Computed values

rev-vdW-DF2 run on (001) face of silicon (2×1 structure, rest of the surface covered with H), band of the antisymmetric Si-H stretch of SiH3 bonded to Ge (2 modes per cell) at the reacting site after the step Si2H6(g) → SiH3* + SiH3* (at the two atoms of one dimer (bare Si and bare Ge)), simulation cell of 2.4 nm² (remark: the product may have lower forms) finished: harmonic wavenumber (intensity-weighted mean) = 2150 cm-1
GGA-PBEsol run on α-cristobalite SiO2(101) with 4.9 single silanols per nm², band of the symmetric N-C stretch of CH3 bonded to N (mixed with the rock of CH3 bonded to N; 2 modes per cell) at the reacting site after the step O-H* + HfCp(NMe2)3 → O-Hf(C5H5)(NMe2)2* + HNMe2, 1.6 nm² cell (remark: such values missed their lab check in r2SCAN+rVV10; the product may have lower forms) finished: harmonic wavenumber (intensity-weighted mean) = 938 cm-1